Simulation summary

WMo3 (P2/m); PBEsol; a 2.712 Å; lattice parameter b 4.437 Å; c lattice constant 5.197 Å; theoretical density 12.72 g/cm3; mean nearest-neighbour (NN) spacing 2.710 Å
Sn3GeO4 (Cm, monoclinic); rev-vdW-DF2; a 5.374 Å; lattice parameter b 5.368 Å; c lattice constant 9.468 Å; theoretical density 5.991 g/cm3; mean nearest-neighbour (NN) spacing 2.147 Å; cell angle beta (conventional cell) 90.14 degrees
Li2Ni3SbO8 (R-3m), +3% biaxial strain in the (0001) plane; PBEsol; a 5.954 Å; c lattice constant 14.31 Å; theoretical density 4.985 g/cm3; mean nearest-neighbour (NN) spacing 1.976 Å; smallest first-neighbour distance of antimony 2.007 Å; distance from antimony to the furthest atom in its first coordination sphere 2.007 Å
GdNi3Si2 (Imma, orthorhombic); PBE+U; a 6.764 Å; lattice parameter b 9.336 Å; c lattice constant 5.392 Å
SrCd3F8 (Pm-3m, cubic), at 8 gigapascals; PBEsol; a 5.366 Å; theoretical density 6.200 g/cm3; mean nearest-neighbour (NN) spacing 2.310 Å; smallest first-neighbour distance of fluorine 2.303 Å; distance from fluorine to the furthest atom in its first coordination sphere 2.755 Å; dilatation ΔV/V -6.616 %
ZrSn4S10 (P-3m1), +1.6% biaxial strain in the (0001) plane; PBE+D3(BJ); a 3.719 Å; c lattice constant 28.53 Å; theoretical density 4.308 g/cm3; mean nearest-neighbour (NN) spacing 2.592 Å; smallest first-neighbour distance of zirconium 2.575 Å; distance from zirconium to the furthest atom in its first coordination sphere 2.575 Å
Zn4SiS6 (Cc, monoclinic); PBEsol; a 11.57 Å; lattice parameter b 6.701 Å; c lattice constant 11.55 Å; theoretical density 3.791 g/cm3; mean nearest-neighbour (NN) spacing 2.237 Å; cell angle beta (conventional cell) 109.5 degrees
Mg2CdZnS4 (I-42m, tetragonal), biaxially strained by -1.2% in the (001) plane; PBE; a 5.644 Å; c lattice constant 11.45 Å; theoretical density 3.229 g/cm3; mean nearest-neighbour (NN) spacing 2.411 Å; smallest first-neighbour distance of cadmium 2.558 Å; distance from cadmium to the furthest atom in its first coordination sphere 2.558 Å